Task: estimate the PBE result for a neutral Te monovacancy (VTe) (next to 2 Pd and 1 Pt) in PtPdTe₄ (space group P2/m) (relative to the pure elements, supercell of 24 atoms) (remark: doubtful: it includes the strain energy of another functional's geometry).
Answer: ΔE_f 1.2 eV

Task: estimate the PBEsol result for a neutral Ga-on-Se antisite defect (GaSe) in a sheet of GaSe (Se-rich limit, 36-atom supercell).
Answer: ΔE_f 4.2 eV

Q: What does r2SCAN give for a neutral Zn vacancy in NiCuZn2 (space group Pmmm) (32-atom cell, from the pure elements) (remark: doubtful: it includes the strain energy of another functional's geometry)?
A: The ΔE_f is 1.5 eV.

Q: What does r²SCAN+D4 give for a neutral Cu vacancy (site 4 of 4) in InCu7O4 (space group C2/m) (24-atom cell, from the pure elements)?
A: The ΔE_f is 0.5 eV.

Task: estimate the PBEsol result for a neutral O vacancy (next to 1 Li, 1 Mn and 1 V) in Li2MnFeV2O8 (space group C2/m) (42-atom cell, from the pure elements).
Answer: ΔE_f 5.2 eV

Q: What does r2SCAN give for a neutral B monovacancy (VB) in hexagonal TiB₂ (B-rich limit, 24-atom supercell)?
A: The ΔE_f is 3.7 eV.

Task: estimate the SevenNet-0 (machine-learned potential) result for a neutral Ge-on-Ga antisite defect (GeGa) in Ge₂SbGaTe₅ (space group P3m1) (relative to the pure elements, supercell of 36 atoms) (remark: doubtful: it includes the strain energy of another functional's geometry).
Answer: ΔE_f 0.2 eV

Task: estimate the SevenNet-0 (machine-learned potential) result for a neutral Al monovacancy (VAl) in Ga₄AlAs₅ (space group I-4) (relative to the pure elements, supercell of 40 atoms).
Answer: ΔE_f 2.3 eV

Q: What does PBEsol give for a neutral W-on-Ti antisite defect (WTi) in TiTaWN₃ (space group P3m1) (relative to the pure elements, supercell of 24 atoms)?
A: The ΔE_f is 2.4 eV.

Task: estimate the r2SCAN result for a neutral Sn-on-Pt antisite defect (SnPt) in fluorite-type PtSn₂ (Sn-rich limit, 24-atom supercell) (remark: doubtful).
Answer: ΔE_f 2.1 eV

Task: estimate the PET-OMat-S (machine-learned potential) result for a neutral Ni vacancy in L12 Ni3Pt (space group Pm-3m) (32-atom cell, Pt-rich).
Answer: ΔE_f 1.3 eV

Q: What does PET-MAD-S 1.6 (machine-learned potential) give for a neutral Hf monovacancy (VHf) (14-fold site) in Hf₁₀CuSn₇ (space group P-31m) (relative to the pure elements, supercell of 36 atoms)?
A: The ΔE_f is 2.3 eV.